Simulation summary

Task: estimate the r2SCAN result for a Lu-on-Hf substitution (4-fold site) in Hf3Si2 (space group P4/mbm, no. 127) (sublattice concentration 1/24).
Answer: substitutional energy 0.64 eV

Q: What does MACE-MPA-0 (machine-learned potential) give for Cs substituting for Rb in RbKAuSb (space group P21/m) (1 in 8)?
A: The substitutional energy is 0.02 eV.

Q: What does r2SCAN give for a Zn-on-Al substitution (site 2 of 2) in Al2PSb (space group Pmc21, no. 26) (sublattice concentration 1/16)?
A: The substitutional energy is 0.90 eV.

Task: estimate the MACE-MPA-0 (machine-learned potential) result for Zr substituting for Sc (site 2 of 5) in Sc12FeAl3 (space group P4/mmm) (1 in 24).
Answer: substitutional energy -0.06 eV

Q: What does r²SCAN+SOC give for Sb substituting for Sn in Zr4NiSn (space group P4/mcc) (1 in 4)?
A: The substitutional energy is -0.59 eV.

Task: estimate the PBEsol result for a K-on-Sr substitution in SrAuP (space group P213, no. 198) (sublattice concentration 1/8).
Answer: substitutional energy 1.65 eV

Q: What does MS1 give for a Br-on-O substitution (site 5 of 5) in BaTiO3 (space group C2221, no. 20) (sublattice concentration 1/18) (remark: doubtful: it includes the strain energy of another functional's geometry)?
A: The substitutional energy is 4.63 eV.

Task: estimate the r²SCAN+rVV10 result for Ga substituting for Si (site 4 of 8) in SnGeSi4 (space group Pm) (1 in 16) (remark: doubtful).
Answer: substitutional energy -0.13 eV

Task: estimate the PBEsol result for Ni substituting for Pd in MgSc4PdCu2 (space group R-3m) (1 in 4).
Answer: substitutional energy 0.77 eV

Task: estimate the HSE06 result for a Pt-on-Bi substitution (site 2 of 2) in triclinic BiTaO4 (sublattice concentration 1/4).
Answer: substitutional energy 3.48 eV

Task: estimate the AM05 result for Lu substituting for Mo in scheelite-type BaMoO4 (space group I41/a) (1 in 4) (remark: doubtful: it includes the strain energy of another functional's geometry).
Answer: substitutional energy 4.87 eV

Q: What does PET-OMAD-S (machine-learned potential) give for a Pb-on-In substitution in InGaAsSb (space group P3m1, no. 156) (sublattice concentration 1/9)?
A: The substitutional energy is 0.94 eV.

Q: What does HSE06 give for Se substituting for P in In3NP2 (space group Imm2) (1 in 10)?
A: The substitutional energy is -0.21 eV.

Q: What does HSE06 give for a Si-on-As substitution (site 3 of 4) in Ga6PAs4Sb (space group Pmm2, no. 25) (sublattice concentration 1/8) (remark: doubtful: it includes the strain energy of another functional's geometry)?
A: The substitutional energy is 1.88 eV.

Q: What does r²SCAN+SOC give for a Pt-on-Pd substitution in A15 Ti3Pd (sublattice concentration 1/8)?
A: The substitutional energy is -1.41 eV.

Q: What does r2SCAN give for a Mg-on-Al substitution (site 2 of 4) in Ga2Al4AsSb5 (space group P3m1, no. 156) (sublattice concentration 1/16)?
A: The substitutional energy is 0.43 eV.

Q: What does optB88-vdW give for a Tl-on-In substitution (2-fold site) in In2SnBi2 (space group C2/m, no. 12) (sublattice concentration 1/12) (remark: doubtful: it includes the strain energy of another functional's geometry)?
A: The substitutional energy is -0.02 eV.

Task: estimate the SevenNet-0 (machine-learned potential) result for Co substituting for Ir in IrPd7 (space group Fm-3m) (1 in 4).
Answer: substitutional energy -0.25 eV

Task: estimate the r2SCAN result for an Y-on-Zr substitution in Zr4PtGa (space group I422, no. 97) (sublattice concentration 1/16).
Answer: substitutional energy 0.40 eV

Task: estimate the MACE-MPA-0 (machine-learned potential) result for a Fe-on-Cr substitution (site 2 of 4) in Ta3Cr8Ga (space group P3m1, no. 156) (sublattice concentration 1/24).
Answer: substitutional energy -0.09 eV

Q: What does PET-OMat-S (machine-learned potential) give for an Ir-on-Rh substitution in Sc3Rh2In3 (space group P-62m, no. 189) (sublattice concentration 1/6)?
A: The substitutional energy is 0.03 eV.

Task: estimate the MACE-MPA-0 (machine-learned potential) result for O substituting for C in Sc5C (space group R-3m) (1 in 4).
Answer: substitutional energy -5.26 eV

Q: What does SevenNet-0+D3(BJ) (machine-learned potential) give for an As-on-Te substitution (site 1 of 7) in Bi3Sb3S2Te7 (space group P1, no. 1) (sublattice concentration 1/14)?
A: The substitutional energy is 0.63 eV.

Q: What does PET-OMat-S (machine-learned potential) give for a Sn-on-Bi substitution in BaBi2Al2O7 (space group R32, no. 155) (sublattice concentration 1/8)?
A: The substitutional energy is 0.17 eV.